Calculations on wurtzite GaN with Si on 18.8% of the cation sites and compensating vacancies on 6.25% of the cation sites (stress-free, one quasi-random Ga36Si9N48 cell, single domain) with r2SCAN+rVV10 yield a clamped-ion piezoelectric constant e33 of -0.78 C/m², an internal-strain part of the piezoelectric constant e33 of 1.60 C/m² and a clamped-ion elastic constant C33 of 491 GPa.

Calculations on Al(acac)Cl2* → AlCl2* + acac* on the Al/Co-terminated CoAl(110) surface (acac: acetylacetonate) with r2SCAN+rVV10//rev-vdW-DF2 (remark: this method puts whole depositions too far uphill; the slab's lower magnetic state isn't used) yield a reaction energy (each species adsorbed separately) of 0.66 eV.

Calculations on RhCl adsorbed on O-precovered Rh(211) with 7.5 O atoms per nm² (A = 1.07 nm²) with rev-vdW-DF2 (remark: the layer rearranges into a higher form than its reference, and a lower one may exist) yield a shortest bond from adsorbate Rh to surface Rh of 2.56 Å, a shortest bond from adsorbate Cl to surface Rh of 2.42 Å and a Rh-Cl bond length within the adsorbate of 2.32 Å.

With harmonic transition-state theory on r2SCAN+rVV10//rev-vdW-DF2, we obtain for the reaction Mo(NH2)F3* → Mo(NH2)F2* + F* on Mo/N-terminated β-Mo2N(001) (remark: the same calculation in rev-vdW-DF2 missed its lab check on barriers; may include the slab's own magnetism; an earlier saddle may be higher) a log10 of the forward rate constant in s⁻¹ (200 °C) of 1.1, a log10 of the forward rate constant in s⁻¹ (300 °C) of 3.2 and a log10 of the forward rate constant in s⁻¹ (400 °C) of 4.7.

Calculations on monoclinic (P21/c) Hf0.5Zr0.5O2 with Nb on 12.5% of the cation sites and compensating vacancies on 3.12% of the cation sites (stress-free, one quasi-random Zr14Hf13Nb4O64 cell) with HSE06 on r2SCAN+rVV10 geometries (remark: not checked against measurements) yield a calculated band gap (counting any defect levels) of 4.61 eV.

Calculations on the dangling orbital on arsenic coordinated by two Ga and one Al in the vicinity of the interface that Al2O3 forms with the As-terminated (001) surface of GaAs (1.0 Å into the GaAs from interface 2, the lower As-terminated (001) face of GaAs against Al2O3, total charge 0, reaction: As-H → bare As + H in a nearby bond) with RPBE (remark: one path at one site in one model; the bonds that change differ from those named; the products have a lower arrangement; not checked against measurements) yield a reverse barrier of 0.34 eV and a reaction energy (final less initial state) of 1.22 eV.

Calculations on gaseous ZrMe3⁺ (singlet, cation of: trimethylzirconium) with ωB97X-D3(BJ) yield a Hirshfeld charge on the Zr atom of 1.11 e and a Hirshfeld charge on each methyl ligand of -0.04 e.

With r²SCAN, we obtain for the N_O–Li_Zn complex in wurtzite ZnO (P6_3mc, #186) (charge -1, C3v symmetry, local vibrational mode: the 2nd highest of 4, 2-fold degenerate, in a phonon gap) a share of the mode's kinetic energy (on a nearby Zn, the 2nd highest in share of 4 such) of 0.04, a share of the mode's kinetic energy (on a nearby Zn, the 3rd highest in share of 4 such) of 0.04, a share of the mode's kinetic energy (on a nearby Zn, the 4th highest in share of 4 such) of 0.03 and a share of the mode's kinetic energy (on a Zn 1.92 Å from the defect's N) of 0.02.